Crystal; Symmetry; Case; Functional; Remark; Result; measured
SnC; P42/mnm; uniaxial [001] strain of +1%, laterally clamped; GGA-PBEsol; doubtful; "average electronic part of the relative permittivity 9.694; directionally averaged long-wavelength refractive index 3.114"; -
orthorhombic MgSiN2; Pna21; -1.2% [100] uniaxial strain; r2SCAN+D3(BJ); -; "average electronic part of the relative permittivity 4.073; directionally averaged long-wavelength refractive index 2.018"; -
NbLiO2; R3m; -; BLYP; -; "average electronic part of the relative permittivity 8.507; directionally averaged long-wavelength refractive index 2.917"; -
TaScCa2O6; Fm-3m; -; r2SCAN+D3(BJ)-ATM; -; "average electronic part of the relative permittivity 4.303; directionally averaged long-wavelength refractive index 2.074; birefringence Δn (n_e − n_o) 0.000"; -
Cs2AsBr5; I4mm; -; r²SCAN; -; "average electronic part of the relative permittivity 3.182; directionally averaged long-wavelength refractive index 1.784; birefringence Δn (n_e − n_o) -0.171"; -
La2Zr2O7; C2/m; -; GGA-PBEsol; -; "average electronic part of the relative permittivity 3.884; directionally averaged long-wavelength refractive index 1.971"; -
Al3BP3As; Pmm2; -0.75% biaxial strain in the (001) plane; GGA-PBEsol; doubtful; "average electronic part of the relative permittivity 9.817; directionally averaged long-wavelength refractive index 3.133"; -
CsLuO2; P63/mmc; -; LDA; -; "average electronic part of the relative permittivity 4.326; directionally averaged long-wavelength refractive index 2.080; birefringence Δn (n_e − n_o) -0.049"; -
PtPd2Cs2Se4; Fmmm; (010) plane strained biaxially by +0.75%; GGA-PBEsol; doubtful; "average electronic part of the relative permittivity 7.190; directionally averaged long-wavelength refractive index 2.681"; -
ordered Sc1.5Al1.5NO3; C2/m; -; r²SCAN; -; "average electronic part of the relative permittivity 4.319; directionally averaged long-wavelength refractive index 2.078"; -
TlAsF6; R-3m; cell parameters taken from TlSbF6; r²SCAN; -; "average electronic part of the relative permittivity 2.219; directionally averaged long-wavelength refractive index 1.490; birefringence Δn (n_e − n_o) 0.025"; -
ordered Mg0.5Cd0.25Zn0.25O; R3m; -; r2SCAN+D3(BJ); -; "average electronic part of the relative permittivity 4.059; directionally averaged long-wavelength refractive index 2.015; birefringence Δn (n_e − n_o) -0.011"; -
ZnSc2GeO6; R3; applied [11-20]–[1-100] shear of +1.8%; r2SCAN+D3(BJ)-ATM; -; "average electronic part of the relative permittivity 4.279; directionally averaged long-wavelength refractive index 2.069"; -
Cs2Na2HfTe4; C222; -; GGA-PBEsol; -; "average electronic part of the relative permittivity 4.327; directionally averaged long-wavelength refractive index 2.080"; -
Bi2SrBaS5; Cm; -; r²SCAN; -; "average electronic part of the relative permittivity 8.310; directionally averaged long-wavelength refractive index 2.883"; -
ordered Cd0.25Zn0.75Te0.75S0.25; Amm2; -; r²SCAN; doubtful; "average electronic part of the relative permittivity 7.274; directionally averaged long-wavelength refractive index 2.697"; -
AuGeAs; R3m; -; HLE16; doubtful; "average electronic part of the relative permittivity 10.29; directionally averaged long-wavelength refractive index 3.207"; -
TaBiO4; P2/c; -; GGA-PBEsol; -; "average electronic part of the relative permittivity 6.326; directionally averaged long-wavelength refractive index 2.515"; -
Zr3TiN4O2; Amm2; -; AM05; -; "average electronic part of the relative permittivity 6.671; directionally averaged long-wavelength refractive index 2.583"; -
ZnHg2PbTeS3; Pmm2; -; GGA-PBEsol; doubtful; "average electronic part of the relative permittivity 8.915; directionally averaged long-wavelength refractive index 2.986"; -
ordered BaHf0.5Zr0.5SiO5; P-1; -; r²SCAN; -; "average electronic part of the relative permittivity 3.614; directionally averaged long-wavelength refractive index 1.901"; -
SnZnS3; R-3; -; GGA-PBEsol; doubtful; "average electronic part of the relative permittivity 8.017; directionally averaged long-wavelength refractive index 2.832"; -
ZnMoO4; P21/c; -; r2SCAN+D3(BJ); doubtful: the cell may not be fully relaxed; average electronic part of the relative permittivity 2.313; -
TiBaP2O8; P-3m1; -; LDA+U; -; "average electronic part of the relative permittivity 3.496; directionally averaged long-wavelength refractive index 1.870; birefringence Δn (n_e − n_o) -0.055"; -
PbSi7C8; P-4m2; -; GGA-PBEsol; doubtful; "average electronic part of the relative permittivity 7.891; direction-averaged lattice contribution to the thermal conductivity at 300 K 130.0 W m⁻¹ K⁻¹; phonon thermal conductivity κ_ph in the plane normal to c at 300 K 179.8 W m⁻¹ K⁻¹; lattice thermal conductivity in the c direction at 300 K 30.33 W m⁻¹ K⁻¹; average κ_L at 300 K (isotopically pure) 143.8 W m⁻¹ K⁻¹; directionally averaged long-wavelength refractive index 2.809"; -
InKCs2Cl6; R-3; -; BLYP; -; "average electronic part of the relative permittivity 2.580; directionally averaged long-wavelength refractive index 1.606; birefringence Δn (n_e − n_o) 0.003"; -
Al3Ir3TiHf2Mg3; Imm2; (001) plane strained biaxially by +1.5%; GGA-PBEsol; doubtful; "average electronic part of the relative permittivity 19.48; directionally averaged long-wavelength refractive index 4.413"; -
ZnBa2O2Br2; C2/m; -; GGA-PBEsol; -; "average electronic part of the relative permittivity 3.919; directionally averaged long-wavelength refractive index 1.980"; -
ordered Hf0.75Zr0.25O2; P-43m; -; GGA-PBEsol; -; "average electronic part of the relative permittivity 5.319; directionally averaged long-wavelength refractive index 2.306; birefringence Δn (n_e − n_o) 0.000"; -
BaSr2CaO4; Cmmm; -2.4% biaxial strain in the (001) plane; LDA; -; "average electronic part of the relative permittivity 4.052; directionally averaged long-wavelength refractive index 2.013"; -
ordered Cs0.5K0.5HO; P1; -; r²SCAN; -; "average electronic part of the relative permittivity 2.531; directionally averaged long-wavelength refractive index 1.591"; -
HP-Bi2O3; P31c; +0.8% biaxial strain in the (0001) plane; r²SCAN; -; "average electronic part of the relative permittivity 6.271; directionally averaged long-wavelength refractive index 2.504; birefringence Δn (n_e − n_o) 0.046"; unstrained Bi2O3 (P21/c): refractive index 2.45 (at 589 nm)